Calculated properties

*N<sub>2</sub>H<sub>4</sub> + *I → *NH<sub>2</sub>NH + *HI on Mo(110) | rev-vdW-DF2 (remark: this method missed its lab check) | activation energy relative to the separately adsorbed reactants 2.04 eV
H_i in a melt-quenched a-InGaZnO<sub>4</sub> model, dT/dt = -3 K/ps during the quench, charge 0, with H bonded to Zn at 1.81 Å, Zn at 2.13 Å, and 2.35 Å from the nearest O | DFT-r2SCAN (remark: a learned potential made the glass) | Bader charge of the hydrogen atom -0.11 e
clean Si(001)-2×1, strained by +3.0% in its plane, reaction SiH2Cl2(g) → SiH2Cl* + Cl* (dissociative adsorption; the two halves go to facing atoms of two dimer rows) at whichever two nearby dimer atoms give the lowest path (bare Si and bare Si), 2.51 nm² cell | transition-state theory on RPBE//r2SCAN+rVV10 (remark: r2SCAN+rVV10 missed its lab check on barriers; a bare dimer is flat rather than buckled in some state; a barrierless path may exist; on this stretched face a flat dimer may be lower) | lg(r/s⁻¹) per free surface site, gas → TS, 1 Torr, 400 °C -2.6 | lg(r/s⁻¹) per free surface site, gas → TS, 1 Torr, 600 °C -1.5 | lg(r/s⁻¹) per free surface site, gas → TS, 1 Torr, 800 °C -0.9 | lg(r/s⁻¹) per free surface site, gas → TS, 1 Torr, 1000 °C -0.4
monoclinic hafnium oxide (P2<sub>1</sub>/c), point defect Te<sub>O</sub>, on the O site with 4 Hf neighbours at a mean 2.20 Å, net spin 1 μB at charge +5 and 0 μB at charge +4, in a metastable form at charge +4 | HISS (remark: it has rearranged away from the named sites; one charge is never the lowest (negative U); an unsure charge correction; this method missed its lab check) | transition level ε(5+/4+) measured from the VBM 1.58 eV | transition level ε(5+/4+) measured down from the CBM 4.99 eV
amorphous SiO2 with 4.1 OH per nm², reaction O-H* + RuCp2 → O-Ru(C5H5)* + CpH (RuCp2 = bis(cyclopentadienyl)ruthenium), 1.45 nm² cell | HSE06-D3(BJ)//r2SCAN+rVV10 (remark: r2SCAN+rVV10 missed its lab check on barriers; one patch of a glass that a learned potential made; the reference surface relaxed to a lower form; the slab has a lower form) | transition-state level, with the zero of energy at the separated reactants 0.77 eV
H-terminated Ge(100)-(2×1) with one H per dimer atom, reaction Ge-H* + Sn(NMe2)4 → Ge-Sn(NMe2)3* + HNMe2 (ligand exchange on a hydrogen-ended surface), 1.28 nm² cell | HSE06-D3(BJ)//r2SCAN+rVV10 (remark: not checked against measurements) | transition-state energy relative to the adsorbed state 0.23 eV | ΔE‡ measured from the infinitely separated reactants -0.65 eV | reverse barrier from the adsorbed products 1.23 eV | maximum uphill energy along the full pathway through desorption, from any state to any later one 0.23 eV
clean Ru(0001), MoO2Cl2 adsorbed on a full inhibitor layer of (dimethylamino)trimethylsilane (bound by SiMe3(NMe2) → SiC5H14N* + ½ H2; 1.9 per nm²), less one molecule per cell,, 1.57 nm² cell, gas at 10 Pa | transition-state theory on rev-vdW-DF2//r2SCAN+rVV10 (remark: not checked against measurements; with estimated vibrations) | log10(equilibrium coverage) of the molecularly adsorbed species at 400 °C, as a fraction of sites and with reactions neglected 0.0
gas-phase dissociation PhCHO → C7H5O (SMILES O=[C]c1ccccc1) + H, parent molecule: benzaldehyde | B2GP-PLYP-D3(BJ)//ωB97X-D3(BJ) (remark: not checked against measurements) | ΔE<sub>diss</sub>(0 K) 3.76 eV
(211) TB in C11b MoSi<sub>2</sub> | DFT-PBEsol (remark: not checked against measurements) | grain boundary energy 1.576 J m⁻²
CH<sub>3</sub>OH* → CH<sub>2</sub>OH* + H* on Ni/Si-terminated NiSi(111) | harmonic transition-state theory on optB88-vdW//rev-vdW-DF2 (remark: the same calculation in rev-vdW-DF2 missed its lab check on barriers) | log10(k<sub>1</sub>/s⁻¹), forward step, T = 200 °C -3.1 | log10(k<sub>1</sub>/s⁻¹), forward step, T = 300 °C -0.2 | log10(k<sub>1</sub>/s⁻¹), forward step, T = 400 °C 1.8 | common logarithm of the rate constant of the back reaction in s⁻¹ per site, at 300 °C and unit coverages -4.0 | log10 of the reactive sticking probability at 300 °C -9.8
4H-PbHfO<sub>3</sub>, stress-free, space group Cc | r2SCAN+rVV10 (remark: not checked against measurements; the 4H hexagonal cell's phonons weren't tested) | average bond length at the Pb sites 2.410 angstrom | effective coordination number (ECoN) of Pb 3.8 | average bond length at the Hf sites 2.069 angstrom | effective coordination number (ECoN) of Hf 5.6
one W atom on free-standing pristine monolayer 1H-WSe2, at the transition state for passing through | r2SCAN+rVV10 | E<sub>def</sub>(sheet) 2.94 eV